Formula, Symmetry, System, Functional, Remark, Result
gaseous Ga2(C7H13N2)2(Me)4 in the saturated vapor over solid Ga2(C7H13N2)2(Me)4 (C7H13N2 has SMILES CC(C)[N-]C1=NCCC1), -, "molecular crystal, space group P21/c, 2 formula units per primitive cell, hypothetical packing copied from the Al analogue", r²SCAN+rVV10//rev-vdW-DF2, the same calculation in rev-vdW-DF2 missed its lab check on differences between like compounds; melting and decomposition are ignored, mole fraction at the temperature giving a vapor pressure of 1 Torr 0.00049
BaIn, "Cmcm, orthorhombic", "r2SCAN structure, axes c < a < b", DFT (r2SCAN), -, "specific Sharvin conductance, (111) plane 0.128 ×10¹⁵ S/m²"
surface reaction MoO(OH)Br₂_ads → MoOBr₂_ads + OH_ads over Mo(110), -, -, optB88-vdW//rev-vdW-DF2, this method puts whole depositions too far uphill, "reaction energy relative to isolated adsorbed species, without coadsorbate interactions -0.01 eV"
Ca-doped polar orthorhombic HfO₂ (Pca2₁) with Ca on 6.25% of cation sites and charge-compensating vacancies on 3.12% of O sites, -, "(001) film at -2% biaxial strain, one quasi-random Hf30Ca2O62 cell", r²SCAN+rVV10, -, mean Bader net atomic charge on calcium 1.58 e; mean Bader net atomic charge on hafnium 2.72 e; mean Bader net atomic charge on oxygen -1.37 e
the gas-phase reaction ZrH4 + NH3 → ZrH3(NH2) + H2, -, -, CCSD(T)//PBE0-D3(BJ), not checked against measurements, "reaction enthalpy change, ΔH_rxn (298 K) -132.6 kJ/mol"
α-quartz SiO2, P3221, "Ga on Si's site next to N on O's site, charge -1, spin 1/2, about C1 symmetry, nucleus: O with 2 Si at 1.60 to 1.62 Å, 2.68 Å from the atom with the most spin", r²SCAN on HSE06 geometries, in a test radical the isotropic part was over 25% off the all-electron value, "isotropic ¹⁷O hyperfine constant A_iso -4.86 MHz; oxygen-17 anisotropic hyperfine constant b, defined by A∥ = a + 2b -1.55 MHz"
amorphous Ga-Zn mixed oxide with a molar Ga-to-Zn ratio of 5:1, -, "O atom (bonded to 2 Ga and 1 Zn; 3.88 Å from the defect) at an O vacancy holding one H (charge -1; as H on metal; the missing O was bonded to 2 Ga and 2 Zn; nearest metals Ga at 1.4 Å, Ga at 1.7 Å, Ga at 2.1 Å, Ga at 3.0 Å and Ga at 3.6 Å)", DFT (r2SCAN), "such values missed their lab check; a learned potential made the glass; metals trap two of the electrons, and in HSE06 such forms are almost never as stable as charge +1; the sign means little, as η is near 1", ¹⁷O C_Q -4.08 MHz; quadrupolar asymmetry parameter ηQ 0.97
ring opening of adsorbed cyclo[BBB] to adsorbed BBB on Rh(211), -, -, RPBE//rev-vdW-DF2, not checked against measurements; the surface itself rearranges, "reaction energy relative to isolated adsorbed species, without coadsorbate interactions -1.11 eV"
reaction H2O* + O* → 2 OH* on Mo/N-terminated β-Mo2N(001), -, -, r²SCAN+rVV10//rev-vdW-DF2, "the same calculation in rev-vdW-DF2 missed its lab check; no saddle, as the path falls straight to the products; the top lies below the separated reactants or products", "forward barrier on the proposed reaction coordinate, measured from the reactants adsorbed apart from each other -0.39 eV"
bare Ru(0001), -, "band of the wag of NH2 bonded to N and Ru (one mode per cell) at the reacting site after the step N2H4 → NHNH2* + H* (N2H4 dissociates at a bond to H), 1.0 nm² cell", r²SCAN+rVV10, such values missed their lab check in r2SCAN+rVV10; the product may have lower forms, harm. freq. 1060 cm^-1; harmonic wavenumber ν̃ of the deuterated analogue (D instead of H) 780 cm^-1
added Cs atom in a-SiO₂, -, "charge +1, Fermi level at mid-gap, mean over cells' lowest sites", DD-PBE0 on r²SCAN geometries, not checked against measurements; a learned potential made the glass, E_sol (ref. free Cs atom) -3.80 eV
S substitutional at the Se site of freestanding single-layer GaSe, -, -, rev-vdW-DF2, not checked against measurements, formation energy when neutral (from α-S and solid Se) -0.20 eV
amorphous InGaZnO₄ (quenching rate = 270 K/ps) with one O atom replaced by N, -, "at an O site originally bonded to Ga at 1.87 Å, Ga at 1.92 Å, In at 2.18 Å, Zn at 2.22 Å", HSE06 (relaxed in HSE06), "a learned potential made the glass; not checked against measurements, and a related check on crystals missed; one site in one model; may include the glass's own relaxation", trap depth Ec − Et (0/-1) 1.00 eV; trap level Et − Ev (0/-1) 1.38 eV
an α-In2Se3-type monolayer of Ga2S3, -, "at +2% biaxial strain, in a form with sixfold metals and the middle anion moved along a lattice vector, on the polar form's lattice", r²SCAN+rVV10, not checked against measurements, energy difference ΔE with respect to the polar phase 52.59 meV per 5-atom cell
"dicobalt hexacarbonyl tert-butylacetylene adsorbed on chlorinated monoclinic HfO2(-111), with 2.3 terminal Cl and 6.9 bridging Cl per nm²", -, "coverage 0.76 per nm², intact", r²SCAN+rVV10, -, "Q_Bader(adsorbate), net -0.02 e; vacuum level shift ΔE_vac due to adsorption 0.18 eV"
gaseous POCl3⁺, -, "doublet, cation of: phosphoryl chloride", ωB97X-D3(BJ), -, lowest Hirshfeld spin population on a single Cl atom 0.01; highest Cl Hirshfeld spin population 0.12
MoAl₃, "C2/m, monoclinic", -, r²SCAN+rVV10//rev-vdW-DF2, -, ΔEf -0.3 eV per atom
Ta, Im-3m, "free-standing 1.82 nm thick (100) film, 11 atomic layers, 300 K, current along [001]", RPBE on rescaled r²SCAN geometries, not checked against measurements, width-normalized ballistic conductance 28.4 G₀/nm; ballistic conductance per unit cross-sectional area 1.20 ×10¹⁵ S/m²; ballistic conductance per area normalized to the bulk value 0.687; σ/σ_bulk (same constant τ) 0.565
gaseous PtBr3⁻, -, "singlet, anion of: platinum tribromide", ωB97M-V//ωB97X-D3(BJ), -, "singlet–triplet splitting ΔEST (triplet minus singlet, no ZPE) 0.37 eV"
Si-terminated NbSi₂(101̄2) with an adlayer of (CH₃)₃CN, -, 2.05 nm² cell, optB88-vdW//rev-vdW-DF2, not checked against measurements, "coverage-dependent average formation energy per adsorbate, θ = 0.5 nm⁻², relative to CH₄, NH₃ and H₂ in the gas phase 1.41 eV; coverage-dependent average formation energy per adsorbate, θ = 1.0 nm⁻², relative to CH₄, NH₃ and H₂ in the gas phase 1.43 eV; coverage-dependent average formation energy per adsorbate, θ = 1.5 nm⁻², relative to CH₄, NH₃ and H₂ in the gas phase 1.43 eV; coverage-dependent average formation energy per adsorbate, θ = 2.0 nm⁻², relative to CH₄, NH₃ and H₂ in the gas phase 1.46 eV; coverage-dependent average formation energy per adsorbate, θ = 2.4 nm⁻², relative to CH₄, NH₃ and H₂ in the gas phase 1.51 eV; coverage-dependent average formation energy per adsorbate, θ = 2.9 nm⁻², relative to CH₄, NH₃ and H₂ in the gas phase 1.60 eV"
free-standing (0001) film of 5 cation layers cut from layered hexagonal (P63/mmc) AlN, -, "indexed on a 3.3 × 3.3 × 4.1 Å cell, bare", LDA on r²SCAN+rVV10 geometries, not checked against measurements, surface energy γ (mean of both faces) 1.1 J m-2; formation energy E_f with respect to bulk wurtzite (P63mc) 438.3 meV per cation; energy of the crystal that it was cut from relative to the bulk wurtzite (P63mc) phase 177.8 meV per cation; magnitude of the vacuum-level offset between the two faces 0.00 eV
"ZB Al₀.₇₅Sc₀.₂₅N:Ca (Ca on 18.8% of cation sites, compensating V_N on 6.25% of N sites)", -, "stress-free, one quasi-random Al27Sc12Ca9N45 cell", r²SCAN+rVV10, -, effective coordination number of nitrogen 3.4; average length of bonds to N 1.956 angstrom
gas-phase dissociative ionization e⁻ + InH2Ph → InHPh + H⁺ + 2 e⁻, -, -, CCSD(T)//ωB97X-D3(BJ), not checked against measurements, "Eth (thermochemical, 0 K) 16.66 eV"
intermediate of the gas-phase ligand exchange Nb((CH3)3CN)(N(CH3)2)3 + AlH3 → NbH((CH3)3CN)(N(CH3)2)2 + AlH2(N(CH3)2), -, "singlet, with both the old and the new bonds", r²SCAN-D4//ωB97X-D3(BJ), not checked against measurements, "H(298 K) − ΣH(free reactants, 298 K) -166.3 kJ/mol"